* the gas-phase reaction GeEt2 → GeHEt + C2H4: ωB97M-V//PBE0-D3(BJ) (remark: not checked against measurements) ΔrH(298 K) 116.4 kJ mol⁻¹, reaction Gibbs energy, ΔrG, at T = 298 K and p = 1 bar 71 kJ mol⁻¹, reaction Gibbs energy, ΔrG, at T = 500 K and p = 1 bar 39 kJ mol⁻¹, reaction Gibbs energy, ΔrG, at T = 700 K and p = 1 bar 7 kJ mol⁻¹
* bare Ru(0001) following fluorine adsorption, 15.9 × 10¹⁴ cm⁻² F added, removal of one surface atom as Ru(g), 0.76 nm² supercell: RPBE//r2SCAN+rVV10 (remark: not checked against measurements; an upper bound) E_removal (easiest site found, any ligands from the surface) 5.68 eV
* tetragonal (P42/nmc) HfO2 with Si on 3.12% of the cation sites and Ti on 3.12% of the cation sites, stress-free, one quasi-random Hf30SiTiO64 cell: r2SCAN+rVV10 (remark: the tetragonal cell is distorted, and is tetragonal only on average) unit-cell volume per cation site 32.93 Å3
* monoclinic HfO2 in P21/c, C on O's site next to Mg on Hf's site, in its lowest form at each charge: HSE06 (remark: the supercell may bias an open shell's anisotropy; a charge isn't stable at this strain; not checked against measurements) (+2/+1) charge transition level above the VBM at +1.5% hydrostatic volume change 3.526 eV, defect level E(+2/+1) − Ev, (001) biaxial strain of +2% 3.560 eV
* amorphous InGaZnO4, O atom (of a hydroxyl; neighbours Zn at 1.93 Å (which has 4 O), In at 2.08 Å (6 O); H at 0.986 Å; 0.99 Å from the defect) at interstitial H (charge +1; as a hydroxyl; nearest metals Zn at 2.5 Å, In at 2.6 Å, Ga at 3.0 Å, In at 3.0 Å and In at 3.2 Å): HSE06 on r2SCAN geometries (remark: such values missed their lab check; a learned potential made the glass; includes a lasting rearrangement of the glass) C_Q(¹⁷O) 7.02 MHz, EFG asymmetry parameter η 0.50
* low quartz (SiO₂), rhenium substituting for silicon, M_tot = 1 μ_B at q = 0, M_tot = 2 μ_B at q = -1, metastable state at q = -1: DD-r2SCAN (remark: a lower electronic state was found; such values missed their lab check) emission FWHM at 0 K for electron capture in charge state 0 0.67 eV, emission FWHM at 0 K for hole capture in charge state -1 0.63 eV
* amorphous multicomponent oxide with In, Ga and Zn cations in a mole ratio of 4:2:3, O atom (bonded to 2 Ga and 2 Zn; 2.84 Å from the defect) at an O vacancy (charge +2; the missing O was bonded to 2 In and 2 Zn; nearest metals Zn at 2.3 Å, In at 2.5 Å, Zn at 2.6 Å, In at 3.1 Å and In at 3.3 Å): r2SCAN (remark: not checked against measurements; a learned potential made the glass; without the cell's charged background, about 0.2 eV higher per unit of positive charge; with the core hole its sign may differ) O 1s binding energy shift without final-state effects, relative to the O average in the defect-free film 0.58 eV, ΔEB(O 1s, initial state) with respect to the same site in the defect-free cell 0.39 eV
* gas-phase dissociative ionization e⁻ + GeMeEt → GeMe + C2H5⁺ + 2 e⁻: B2GP-PLYP-D3(BJ)//ωB97X-D3(BJ) (remark: not checked against measurements) 0 K thermochemical threshold energy 10.63 eV
* bcc Mo Σ5 (001) twist grain boundary containing Cl, Γ = 1/0.99 atoms/nm²: r2SCAN (remark: this method missed its lab check) minimum segregation energy over all sites, relative to a substitutional site in bulk Mo (negative if bound) -2.18 eV
* gas-phase reaction WOCl4 → WCl4 + O: r2SCAN+rVV10//PBE0-D3(BJ) (remark: not checked against measurements) heat of reaction, ΔH, at 298 K 611.4 kJ mol⁻¹
* adsorbed CH₃CHCHC on Al/Ni-terminated NiAl(110): rev-vdW-DF2 shortest interfacial C–Ni bond, adsorbate C to surface Ni 1.89 Å, shortest interfacial C–Al bond, adsorbate C to surface Al 2.05 Å, max. C-C bond length (adsorbate) 1.50 Å, intramolecular C–H bond length of the adsorbed species 1.10 Å
* antipolar orthorhombic (Pbca) Hf₀.₅Zr₀.₅O₂ doped with 6.25 cat.% Gd, charge-compensated by oxygen vacancies on 1.56% of the O sites, epitaxially strained to the (001) plane of the polar phase at -1% biaxial strain, in its own lowest-energy orientation, single Hf₁₅Zr₁₅Gd₂O₆₃ SQS: HSE06 on r2SCAN+rVV10 geometries (remark: not checked against measurements; 4f levels left out) calculated band gap (counting any defect levels) 5.02 eV
* a bilayer of α-In2Se3 (fourfold side down) on α-In2Se3 (fourfold side up) in AcBbA BcCaB stacking, under a vertical pressure of 1 GPa, sites lettered from the bottom, anions in capitals: rev-vdW-DF2 (remark: not checked against measurements; a layer's own planes slip at some shifts, so it may keep its form only by symmetry) valence band edge Ev relative to the vacuum above the top surface -6.498 eV, conduction band edge Ec relative to the vacuum level on the upper side -6.039 eV
* CdTe in F-43m, slip by 1/2[1-10] on (111), in the shuffle set, under 3% compressive strain along the plane's normal, counting the work against that constant stress: PBEsol on r2SCAN geometries (remark: not checked against measurements) γus (normal relaxation only) 435 mJ/m²
* the gas-phase dissociative ionization e⁻ + GaF2(NH2) → GaF2 + NH2⁺ + 2 e⁻: ωB97M-V//ωB97X-D3(BJ) (remark: not checked against measurements) 0 K thermochemical threshold energy 14.80 eV
* gaseous TeMe(SiH3), name: methyl(silyl)tellurium: ωB97X-D3(BJ) zero-point vibrational energy (ZPVE) 1.700 eV
* Si₂ON₂ in Cmc2₁, no. 36, zirconium substituting for silicon, dopant-favourable growth limit, (Δμ_Zr, Δμ_Si) = (-1.95, -0.03) eV with respect to the elements: r2SCAN with HSE06 band edges (remark: not converged with the cell's size; an unsure finite-size correction; not checked against measurements) formation energy in the -3 charge state with the Fermi level at the valence band maximum 20.14 eV, formation energy in the -4 charge state with the Fermi level at the valence band maximum 27.39 eV
* reactant-side complex in the gas-phase protolytic ligand exchange TiBr₄ + HN(CH₃)₂ → Ti(N(CH₃)₂)Br₃ + HBr, singlet spin state: ωB97M-V//ωB97X-D3(BJ) (remark: not checked against measurements) enthalpy change from the free reactants at 298 K -77.4 kJ mol⁻¹
* aqueous conversion of [RuOF4(H2O)] (octahedral, triplet) to [RuOF4] (square pyramidal, singlet), reaction balanced with liquid water: PBE0-D3(BJ)/SMD//B3LYP-D4 with no outer waters (remark: not checked against measurements) standard-state Gibbs free energy change (25 °C) 12.2 kJ mol⁻¹
* bare wurtzite ZnO(10-10), ordered monolayer of the thiol C4H10S (R-SH → RS* + H*, R = butyl, H* on a surface anion), 3.98 molecules per square nanometre, with 2 in the computational cell: BEEF-vdW on rev-vdW-DF2 geometries (remark: this kind of calculation missed its lab check; such changes were mostly too negative) Φ_coated − Φ_uncoated (step in E_vac at zero band bending) -0.57 eV
* amorphous In-Ga-Zn oxide (In:Ga:Zn = 3:1:1), In atom (neighbours O at 2.09, 2.16, 2.19 and 2.32 Å; nearest metal Zn at 3.16 Å; 2.14 Å from the defect) with the most spin in its sphere at an O vacancy (charge +1; the missing O was bonded to 1 In and 3 Zn; nearest metals In at 2.1 Å, Zn at 2.2 Å, Zn at 2.5 Å, Zn at 2.7 Å and Zn at 3.3 Å): HSE06 on r2SCAN geometries (remark: a learned potential made the glass; it may ionize in a larger cell; this form is never the stable one in HSE06) l = 0 component of the spin population in the atom's PAW augmentation sphere 0.149 electrons, p contribution to the atom's net spin in its projector augmented-wave (PAW) sphere 0.046 electrons, d spin density integrated over the atom's PAW sphere 0.004 electrons
* free-standing (100) slab of monoclinic (P21/c) ZrO₂ with 6 cation layers, with 2 adsorbed H₂O per face in a 28 Å² surface unit cell: LDA on r2SCAN+rVV10 geometries (remark: not checked against measurements) E_rel w.r.t. monoclinic P21/c bulk and H₂O(g) at 0 K -156.3 meV per cation
* a free-standing (101) film of 8 cation layers cut from polar orthorhombic (Pca21) Hf0.5Zr0.5O2, polar axis c, Hf and Zr in alternate planes, 1×2 cell, with 3 × (OH⁻ added on the positive face and H⁺ added on the negative face) per 74 Å² cell: r2SCAN+rVV10 (remark: not checked against measurements) cation sublattice layer spacing L7–L8 (L1 at the positive face of the polarization P) 1.683 Å
* CH₃CC* → CH₂CC* + H* on W(110): r2SCAN+rVV10//rev-vdW-DF2 (remark: not checked against measurements) reaction energy with each species adsorbed separately 0.05 eV